First-principles data

At the r²SCAN level, ZnSb2O6 in C2/m (at 5 GPa) shows a hole effective mass (harmonic mean over directions) of 1.338 m_e.